BaMg₂PtSi [I4mm], neutral Si self-interstitial, supercell size: 25 atoms by r²SCAN => largest shift of a host atom 2.415 Å
Ca₂HgBr₆ [C2/m], neutral Hg self-interstitial, supercell size: 27 atoms by r²SCAN+D3(BJ) => largest shift of a host atom 0.851 Å